Calculated properties

| Crystal | System | Method | Remark | Result |
|---|---|---|---|---|
| free-standing (111) slab of monoclinic (P21/c) ZrO2 with 6 cation layers | unpassivated, 49 Å² cell containing 2 Al_Zr and 1 oxygen vacancy, dopants in the second cation layer from the surface | LDA on r2SCAN+rVV10 geometries | not checked against measurements | solution energy (taking up corundum and giving off monoclinic ZrO2) 1.256 eV per Al; change on doping in the vacuum-level step (face near the dopants minus far face) -0.14 eV |
| bare Rh(111) slab | C atom (bonded to H, 2 C and Co; one of 3 alike) of intact adsorbed CoCp2, adsorbate coverage of 1.01 per nm² | PBEsol ΔSCF on r2SCAN+rVV10 geometries | not checked against measurements; partly dissociated, with a bond stretched by over 18%; includes a rearrangement of the slab | core-level C 1s binding-energy shift (relative to C bonded to 4 H in gaseous CH4, after adding the adsorbate-free surface's work function) -1.12 eV |
| Cd (single atom) / free-standing pristine 1L 1T-SnS2 | - | RPBE on r2SCAN+rVV10 geometries | not checked against measurements; a lower state that displaces an atom of the sheet isn't counted | barrier to pass through the sheet from its deepest site 1.85 eV |
| gaseous Mo(allyl)2 | name: bis(allyl)molybdenum | binary-encounter-Bethe (BEB) theory on G0W0 levels//ωB97X-D3(BJ) | not checked against measurements; a ground state's spin is unsure | total electron-impact ionization cross section at 50 eV 24.1 Å²; total electron-impact ionization cross section at 70 eV 24.7 Å²; total electron-impact ionization cross section at 100 eV 23.6 Å²; total electron-impact ionization cross section at 200 eV 18.2 Å²; total electron-impact ionization cross section at 500 eV 10.5 Å²; total electron-impact ionization cross section at 1000 eV 6.33 Å² |
| amorphous SnO2 | reaction Sn-O + H2O → Sn-OH + H-O of one molecule with one Sn-O bond, at one 2.05 Å bond picked for a low transition state, with the attacked Sn bonded to 5 O, and the leaving O to 3 Sn at angles of 106° and 126° to the bond | r2SCAN+rVV10 | barely checked against measurements; a learned potential made the glass; other bonds change too; probably about 0.2 eV too low, to judge by coupled cluster on molecules; the search is unsure in glasses with a metal; next to no barrier is left with zero-point energy; the attacked bond doesn't fully break | activation barrier (from the molecule's lowest state beside the bond) 0.03 eV |
| reaction Sc(MeCp)3* → Sc(MeCp)2* + (MeCp)* on Al/Sc-terminated Al3Sc(111) precovered with 6.9 CH3 per nm² | supercell area of 2.03 nm² | harmonic transition-state theory on RPBE//rev-vdW-DF2 | only an estimate, as no saddle converged; may be too fast, as any rise to the separated fragments isn't counted | log10 of the reaction probability per collision from the gas (300 °C, if the layer doesn't block it) -35.6 |
| a-GaZnO (Ga:Zn = 5:1) | Ga atom (bonded to 4 O; 3.22 Å from the defect) at interstitial H (charge -1; as H on metal; nearest metals Ga at 1.6 Å, Ga at 2.7 Å, Ga at 3.2 Å, Ga at 3.2 Å and Zn at 3.4 Å) | LAK on r2SCAN geometries | such values missed their lab check; a learned potential made the glass; usually not the lowest form at this charge; includes a lasting rearrangement of the glass | quadrupole coupling C_Q of ⁷¹Ga 13.4 MHz |
| gaseous Rh(SiH3)(CO)3 | name: tricarbonyl(silyl)rhodium | G0W0@ωB97X-D3(BJ)//ωB97X-D3(BJ) | not checked against measurements | binding energy of occupied level 7 (counted from the highest, with levels of like energy grouped) 12.2 eV; binding energy of occupied level 8 (counted from the highest, with levels of like energy grouped) 15.0 eV; binding energy of occupied level 9 (counted from the highest, with levels of like energy grouped) 16.0 eV; binding energy of occupied level 10 (counted from the highest, with levels of like energy grouped) 16.4 eV; binding energy of occupied level 11 (counted from the highest, with levels of like energy grouped) 16.8 eV; binding energy of occupied level 12 (counted from the highest, with levels of like energy grouped) 17.7 eV |
| adsorbate-free Pt(111) surface | ordered monolayer of the phosphonic acid C6H7O3P (R-PO(OH)2 → RPO3* + H2, R = phenyl) | rev-vdW-DF2 | not checked against measurements; a small difference, which magnifies errors | reaction energy per added molecule (on going from 3.75 to 4.28 per nm², negative if favourable) -0.7 eV; reaction energy per added molecule (on going from 4.28 to 5.00 per nm², negative if favourable) -0.3 eV |
| In-Ga-Zn oxide (amorphous, 1:4:1 metal atomic ratio) | O atom (bonded to 2 Ga and 1 Zn; to 1 In, 1 Ga and 2 Zn without the defect; 3.12 Å from the defect) at an O vacancy (charge +2; the missing O was bonded to 3 Ga; nearest metals Ga at 2.3 Å, Ga at 2.3 Å, Ga at 2.9 Å, Zn at 3.0 Å and Ga at 3.0 Å) | r²SCAN | not checked against measurements; a learned potential made the glass; includes a lasting rearrangement of the glass; without the cell's charged background, about 0.2 eV higher per unit of positive charge; with the core hole its sign may differ | initial-state O 1s binding-energy shift (relative to its element's mean in the defect-free film) 0.45 eV; initial-state O 1s binding-energy shift (relative to the same atom without the defect) 0.32 eV |
| amorphous In-Ga oxide (In:Ga = 1:5) | O atom (bonded to 1 In and 2 Ga; to 1 In and 3 Ga without the defect; 3.29 Å from the defect) at an O vacancy (charge 0; the missing O was bonded to 3 Ga; nearest metals Ga at 1.9 Å, Ga at 2.2 Å, Ga at 2.4 Å, Ga at 2.6 Å and Ga at 3.9 Å) | LAK on r2SCAN geometries | such values missed their lab check; a learned potential made the glass | quadrupole coupling C_Q of ¹⁷O 3.51 MHz |
| MoS2 | recoiling S atom, 2H polytype, bonded to 3 Mo, 150-atom cell at 0 K, at r2SCAN+rVV10's lattice, kicked along [0.8 -1 0.2 -0.14], 60° from pointing at a bonded neighbour, on a line that passes 1.4 Å from the S atom 2.8 Å ahead, one trajectory after a recoil of 13.1 eV | RPBE on r2SCAN geometries | not checked against measurements | energy stored in the relaxed damage 5.84 eV |